Simulation summary

## non-crystalline InGaZnO4, O atom (bonded to 1 In, 1 Ga and 2 Zn; to 1 In, 1 Ga and 1 Zn without the defect; 2.59 Å from the defect) at an O vacancy holding two H (charge 0; as two H on metals; the missing O was bonded to 2 Ga and 1 Zn; nearest metals Ga at 1.9 Å, Zn at 2.1 Å, Ga at 2.5 Å, Ga at 3.1 Å and Zn at 3.4 Å)
r²SCAN results
remark: not checked against measurements; a learned potential made the glass; with the core hole its sign may differ
initial-state ΔBE(O 1s) vs. the O mean in the defect-free film: -0.31 eV
ΔEB(O 1s, initial state) with respect to the same site in the defect-free cell: -0.01 eV